Calculated properties

formula, case, functional, remark, result
clean alpha-Al2O3 (0001), "ordered monolayer of the carboxylic acid C7H5F9O2 (R-COOH → RCOO* + H*, R = 1H,1H,2H,2H-perfluorohexyl, H* on a surface anion)", BEEF-vdW on rev-vdW-DF2 geometries, "not checked against measurements; a small difference, which magnifies errors; at one density or more, includes a rearrangement of the surface", "reaction energy per added molecule (on going from 2.56 to 3.41 per nm², negative if favourable) -2.9 eV"
pristine Ni(111), "ordered monolayer of the alcohol C8H18O (R-OH → RO* + ½ H2, R = octyl)", optB88-vdW on rev-vdW-DF2 geometries, "not checked against measurements; a small difference, which magnifies errors", "reaction energy per added molecule (on going from 3.85 to 4.81 per nm², negative if favourable) -1.4 eV; reaction energy per added molecule (on going from 4.81 to 5.50 per nm², negative if favourable) -0.3 eV"
pristine (110) surface of rutile SnO2, "ordered monolayer of the sulfonic acid C12H26O3S (R-SO3H → RSO3* + H*, R = dodecyl, H* on a surface anion)", BEEF-vdW on rev-vdW-DF2 geometries, "not checked against measurements; sensitive to the slab's thickness; a small difference, which magnifies errors", "reaction energy per added molecule (on going from 2.33 to 3.11 per nm², negative if favourable) -2.1 eV"
pristine (110) surface of rutile TiO2, "ordered monolayer of the alcohol C4H10O (R-OH → RO* + H*, R = butyl, H* on a surface anion)", optB88-vdW on rev-vdW-DF2 geometries, "not checked against measurements; sensitive to the slab's thickness; a small difference, which magnifies errors; at one density or more, protons moved, so the layer isn't quite the equation's product", "reaction energy per added molecule (on going from 2.61 to 3.49 per nm², negative if favourable) -1.9 eV"
bare RuAl(110), "ordered monolayer of the phosphonic acid C2H7O3P (R-PO(OH)2 → RPO3H* + ½ H2, R = ethyl)", rev-vdW-DF2, "not checked against measurements; r2SCAN+rVV10's magnetism here may be an artefact; a small difference, which magnifies errors", "reaction energy per added molecule (on going from 3.19 to 3.99 per nm², negative if favourable) -2.1 eV"
pristine Ta(110), "ordered monolayer of the sulfonic acid C18H38O3S (R-SO3H → RSO3* + ½ H2, R = octadecyl)", rev-vdW-DF2, "not checked against measurements; a small difference, which magnifies errors", "reaction energy per added molecule (on going from 3.72 to 4.35 per nm², negative if favourable) -3.7 eV; reaction energy per added molecule (on going from 4.35 to 5.21 per nm², negative if favourable) -3.6 eV"
"bare CoSi2(111), ending in a Si-Co-Si trilayer", "ordered monolayer of the carboxylic acid C11H5F17O2 (R-COOH → RCOO* + ½ H2, R = 1H,1H,2H,2H-perfluorodecyl)", rev-vdW-DF2, "not checked against measurements; a small difference, which magnifies errors", "reaction energy per added molecule (on going from 2.34 to 2.73 per nm², negative if favourable) -1.2 eV; reaction energy per added molecule (on going from 2.73 to 3.28 per nm², negative if favourable) -2.5 eV"
adsorbate-free monoclinic WO3(001) surface, "ordered monolayer of the carboxylic acid C7H5F9O2 (R-COOH → RCOO* + H*, R = 1H,1H,2H,2H-perfluorohexyl, H* on a surface anion)", r2SCAN+rVV10 on rev-vdW-DF2 geometries, "not checked against measurements; a small difference, which magnifies errors; at one density or more, protons moved, so the layer isn't quite the equation's product", "reaction energy per added molecule (on going from 1.84 to 3.69 per nm², negative if favourable) -2.0 eV"
pristine Cu(110), "ordered monolayer of the phosphonic acid C10H6F17O3P (R-PO(OH)2 → RPO3H* + ½ H2, R = 1H,1H,2H,2H-perfluorodecyl)", optB88-vdW on rev-vdW-DF2 geometries, "not checked against measurements; a thicker slab binds a little more weakly; a small difference, which magnifies errors", "reaction energy per added molecule (on going from 2.79 to 3.19 per nm², negative if favourable) -3.5 eV; reaction energy per added molecule (on going from 3.19 to 3.72 per nm², negative if favourable) -3.7 eV"
bare Pt(111), "ordered monolayer of the sulfonic acid C4H10O3S (R-SO3H → RSO3* + ½ H2, R = butyl)", rev-vdW-DF2, "not checked against measurements; a small difference, which magnifies errors; at one density or more, includes a rearrangement of the surface", "reaction energy per added molecule (on going from 3.75 to 4.28 per nm², negative if favourable) -1.2 eV; reaction energy per added molecule (on going from 4.28 to 5.00 per nm², negative if favourable) 0.0 eV"
clean (10-10) facet of AlN, "ordered monolayer of the sulfonic acid C6H6O3S (R-SO3H → RSO3* + H*, R = phenyl, H* on a surface anion)", rev-vdW-DF2, "not checked against measurements; a small difference, which magnifies errors", "reaction energy per added molecule (on going from 2.59 to 3.24 per nm², negative if favourable) -5.2 eV; reaction energy per added molecule (on going from 3.24 to 4.32 per nm², negative if favourable) -2.9 eV"
unpassivated (010) face of β-Ga2O3, "ordered monolayer of the alcohol C18H38O (R-OH → RO* + H*, R = octadecyl, H* on a surface anion)", BEEF-vdW on rev-vdW-DF2 geometries, "not checked against measurements; the uncoated surface has a lower, rebuilt form; a small difference, which magnifies errors; at one density or more, includes a rearrangement of the surface", "reaction energy per added molecule (on going from 1.46 to 2.91 per nm², negative if favourable) -2.1 eV"
bare rutile GeO2(110), "ordered monolayer of the alcohol C10H5F17O (R-OH → RO* + H*, R = 1H,1H,2H,2H-perfluorodecyl, H* on a surface anion)", rev-vdW-DF2, "not checked against measurements; sensitive to the slab's thickness; a small difference, which magnifies errors", "reaction energy per added molecule (on going from 2.24 to 2.80 per nm², negative if favourable) -2.1 eV"
pristine Au(111), "ordered monolayer of the carboxylic acid C3H6O2 (R-COOH → RCOO* + ½ H2, R = ethyl)", optB88-vdW on rev-vdW-DF2 geometries, "not checked against measurements; without the herringbone reconstruction; a small difference, which magnifies errors", "reaction energy per added molecule (on going from 3.92 to 4.58 per nm², negative if favourable) -0.6 eV; reaction energy per added molecule (on going from 4.58 to 5.49 per nm², negative if favourable) 0.0 eV"
clean hexagonal La2O3(0001), "ordered monolayer of the amine C6H7N (R-NH2 → RNH2*, R = phenyl)", r2SCAN+rVV10 on rev-vdW-DF2 geometries, "not checked against measurements; a small difference, which magnifies errors", "reaction energy per added molecule (on going from 2.99 to 3.74 per nm², negative if favourable) -1.1 eV; reaction energy per added molecule (on going from 3.74 to 4.99 per nm², negative if favourable) -0.3 eV"
pristine Ru(0001), "ordered monolayer of the alkyne C12H5F17 (R-C≡CH → RCC* + ½ H2, R = 1H,1H,2H,2H-perfluorodecyl)", BEEF-vdW on rev-vdW-DF2 geometries, "not checked against measurements; a small difference, which magnifies errors", "reaction energy per added molecule (on going from 2.27 to 2.65 per nm², negative if favourable) -3.6 eV; reaction energy per added molecule (on going from 2.65 to 3.17 per nm², negative if favourable) -3.1 eV"